Compound & Space group & System & Functional & ²⁷Al quadrupolar coupling constant [MHz] & Voronoi spin population of the atom [electrons] \\
\hline
wurtzite AlN & P6$_3$mc, hexagonal & $\mathrm{Si_{N}}$ center, charge +1, spin 1, about Cs symmetry, nucleus: Al with 3 N at 1.84 to 1.87 Å and 1 Si at 2.31 Å, 2.31 Å from the atom with the most spin, mean of 2 alike & DD-PBE0 on HSE06 geometries & 9.32 & 0.126 \\